Compound; Case; Functional; Remark; Result
free-standing (110) slab of polar orthorhombic (Pca21) Hf0.5Zr0.5O2 with 8 cation layers; c as the polar axis, Hf layers alternating with Zr layers, each surface carrying 3 adsorbed H2O per 37 Å²; one-shot HSE06 on r²SCAN+rVV10 orbitals and geometries; not checked against measurements; "energy relative to the bulk monoclinic (P21/c) phase and free H2O at 0 K -10.1 meV per cation; energy of the crystal that it was cut from relative to the bulk monoclinic (P21/c) phase 66.7 meV per cation"
freestanding (100)-oriented monoclinic ZrO2 (P21/c) thin film with a thickness of 6 cation layers; after adsorption of 4 H2O per 28 Å² on each of the two surfaces; r²SCAN+rVV10; not checked against measurements; energy relative to the bulk monoclinic (P21/c) phase and free H2O at 0 K -274.6 meV per cation
free-standing (010) slab of polar orthorhombic (Pca21) HfO2 with 4 cation layers; polar axis [001], H2O-covered surfaces (2 H2O/26 Å² each); r²SCAN on r²SCAN+rVV10 geometries; not checked against measurements; "energy relative to the bulk monoclinic (P21/c) phase and free H2O at 0 K -14.5 meV per cation; energy of the crystal that it was cut from relative to the bulk monoclinic (P21/c) phase 61.7 meV per cation"